Computed values

- Cs6Cr2O7 (P21/c): r2SCAN+U m_e* 31.00 m_0
- SrPd(SeO3)2 (C2/c, monoclinic): r2SCAN meta-GGA m_e* 4.20 m_0
- NaLuO2 (R-3m, rhombohedral): r2SCAN meta-GGA m_e* 0.40 m_0
- BaHfSeS2 (P4/mmm, tetragonal): r2SCAN+rVV10 m_e* 0.26 m_0
- CsRbCl6 (P2/m, monoclinic): r2SCAN+rVV10 m_e* 1.80 m_0
- La(BH4)3 (Fm-3c, cubic): r2SCAN meta-GGA m_e* 29.00 m_0
- MnO2 (I4/m): r2SCAN+U m_e* 2.10 m_0
- Nb4Pt5Sn5 (I-4): r2SCAN meta-GGA m_e* 0.66 m_0
- Sr3Mn2N4 (Pnna, orthorhombic): r2SCAN meta-GGA m_e* 4.50 m_0
- C6H6N4NiS2 (P212121, orthorhombic): r2SCAN+rVV10 m_e* 36.00 m_0
- C11H11CdNO5 (P-1, triclinic): r2SCAN+rVV10 m_e* 29.00 m_0
- CsGa(SeO4)2 (C2/m, monoclinic): r2SCAN meta-GGA m_e* 0.59 m_0
- FeHfF6 (Immm): r2SCAN+U m_e* 9.20 m_0
- ZnCo3Fe8O16 (P-4m2, tetragonal): r2SCAN+U m_e* 1.60 m_0
- Na2SmSbS4 (P2/m, monoclinic): r2SCAN meta-GGA m_e* 0.40 m_0
- Cs3Rb3Te2Se4 (P-62m, hexagonal): r2SCAN+rVV10 m_e* 0.29 m_0
- C4H6AgN3O3S (P-1, triclinic): r2SCAN+rVV10 m_e* 1.90 m_0
- Ba3Eu2Si2N6 (C2/c, monoclinic): r2SCAN meta-GGA m_e* 1.60 m_0
- Na3La2YSe6 (C2/m, monoclinic): r2SCAN+rVV10 m_e* 0.59 m_0
- CaY2IrO6 (P21/c, monoclinic): r2SCAN meta-GGA m_e* 12.00 m_0
- C10H4Br4N2 (P-1): r2SCAN+rVV10 m_e* 8.20 m_0
- BaSr2SnO5 (Immm, orthorhombic): r2SCAN meta-GGA m_e* 0.40 m_0
- Fr2VAs2 (Ibam, orthorhombic): r2SCAN+rVV10 m_e* 0.22 m_0
- YAgS2 (I41md): r2SCAN meta-GGA m_e* 0.29 m_0